compound & case & method & remark & result \\
\hline
reaction AlCpCl2* → AlCpCl* + Cl* on Al-terminated Ni2Al3(10-11) & - & optB88-vdW//rev-vdW-DF2 & the same calculation in rev-vdW-DF2 missed its lab check & E$_{TS}$ − E$_{IS}$, with the adsorbed reactant as initial state 0.35 eV; TS energy vs. gas-phase reactant -2.24 eV \\
loss of one Cl atom from adsorbed RhCl(CO)$_2$ to the Rh(111) surface, leaving Rh(CO)$_2$* and Cl*, at a zinc precoverage of 15.9 atoms per nm² & 1.01 nm² cell & RPBE//rev-vdW-DF2 & it may split as it lands & E$_{TS}$ − E$_{IS}$, with the adsorbed reactant as initial state 0.03 eV \\